Simulation summary

In2YCsBr3Cl3 (space group P1) was studied in HSE, where its B_0 equals 6 GPa. Within AK13, CuScO2 (space group C2/m) is found to have an absorption edge at α = 10 μm⁻¹ of 2.906 eV, a spectral reflectance at 589 nm of 17.75 %, an optical constant n at 589 nm of 2.456, an extinction coefficient k at 589 nm of 0.000, an optical constant n at 193 nm of 2.379 and an extinction coefficient k at 193 nm of 1.631. Within LDA, Cd2YSbO6 (space group R3) is found to have a ΔH_f of -2.15 eV atom⁻¹. Within LDA, ordered Al1.5Ga0.5CO (space group Fmm2) (+1.6% axial strain along [010] at fixed cross-section) is found to have a theoretical band-gap energy of 1.00 eV. VCa2O3 (space group Immm) was studied in BLYP (remark: doubtful), where its electron band mass equals 1.29 m0. CuPtSr (space group P-6m2) was studied in GGA-PBEsol, where its lowest ω_opt(Γ) (< 0 if imaginary) equals 104.8 cm⁻¹, its basal-plane resistivity due to electron-phonon scattering at 300 K equals 5.616 μΩ cm, its c-axis resistivity due to electron-phonon scattering at 300 K equals 17.50 μΩ cm, its dimensionless electron–phonon coupling λ_el-ph equals 0.135 and its conduction-electron mean free path at 300 K equals 22.41 nm. Within HSE, ordered Y3Al0.5Ga0.5N (space group Fm-3m) is found to have a lowest ω_opt(Γ) (< 0 if imaginary) of 51.30 cm⁻¹. ordered Sc0.4In0.2Al0.4N (space group R3m) was studied in r²SCAN+D3(BJ), where its V/N equals 10.3 Å^3/atom. Within SCAN, zinc-blende cadmium(II) selenide (space group F-43m) is found to have a harmonic average of the effective mass of holes over crystal directions of 0.213 m0. Experimentally, CdSe (P63mc) has a hole mass of 0.6 m_e. TiTaCN (space group Pmn21) was studied in MACE-MPA-0 (machine-learned potential), where its V/N equals 10.3 Å^3/atom. Within MS1, GeSiO4 (space group P2221) is found to have a ΔH_f of -2.30 eV atom⁻¹. Within HSE, SnAgCsCl6 (space group P312) is found to have a theoretical minimum direct energy gap of 3.332 eV.